Calculated properties

K5Ti3F14 (P4/mnc, tetragonal) by r²SCAN+U → volume per atom 15.8 Å3/atom